Simulation summary

r²SCAN+rVV10 run on BO [Pnnm] finished: bulk modulus = 60 GPa